At the HSE06 level, HfSiS4 (C2/m) shows a computed band gap of 2.15 eV.